1. K4OBr2 (I4/mmm), (100) surface, 5.1 Å film: HSE06 hybrid DFT E_vac − E_VBM 3.45 eV
2. orthorhombic BaAg2SiSe2Te2(110) (Fmm2), 10.9 Å thick film: r2SCAN meta-GGA E_vac − E_VBM 5.13 eV
3. SnGeSSe3 (Cm), sheet, 2 layers: DFT-LDA (remark: doubtful) E_vac − E_VBM 5.70 eV
4. monoclinic AgGaP2S6 (C2), nanosheet, 1-layer: HSE06+D3 E_vac − E_VBM 6.55 eV
5. hexagonal LiBeAs(11-20) (P6_3mc), 7.7 Å thick film: PBEsol+D3(BJ) E_vac − E_VBM 3.85 eV
6. ordered Mg0.5Hg0.5I, slab cut parallel to the (11-20) plane, ca. 8 Å thick, in the ordered crystal's own setting, outermost I sites occupied by Cl: HSE06+D3(BJ) E_vac − E_VBM 5.38 eV
7. BaSrTe2 (R3m), (11-20) surface, 7.0 Å film: HSE06 hybrid DFT E_vac − E_VBM 4.46 eV
8. monoclinic Mg2Cd3Se2Te3(010) (Cm), 8.9 Å thick film: PBEsol+D3(BJ) E_vac − E_VBM 5.64 eV
9. GeGaSbSe, nanosheet: r2SCAN meta-GGA (remark: doubtful) E_vac − E_VBM 5.14 eV
10. rhombohedral BaSrNCl(11-20) (R3m), 7.9 Å thick film: HSE12s E_vac − E_VBM 2.68 eV
11. triclinic Te2O3F2 (P-1), nanosheet, 1-layer: rVV10 E_vac − E_VBM 7.53 eV
12. tetragonal SrScIn(100) (P4/nmm), 9.8 Å thick film: rMS-RPBEl E_vac − E_VBM 2.94 eV